Crystal & System & Theory & Remark & (d_2,3 − d$_{bulk}$)/d$_{bulk}$ for cation planes numbered from the surface (mean over both sides of the slab) [%] & (d_3,4 − d$_{bulk}$)/d$_{bulk}$ for cation planes numbered from the surface (mean over both sides of the slab) [%] & (d_4,5 − d$_{bulk}$)/d$_{bulk}$ for cation planes numbered from the surface (mean over both sides of the slab) [%] \\
\hline
unsupported (112) nanosheet comprising 8 cationic layers of t-HfO$_{2}$ (P42/nmc) & 1 adsorbed HCl per face per 36 Å² surface unit cell, indices based on a 3.6 × 3.6 × 5.2 Å unit cell & r²SCAN+rVV10 & not checked against measurements; it may have no barrier to the lower form; only metastable & 4.7 & -0.5 & 2.0 \\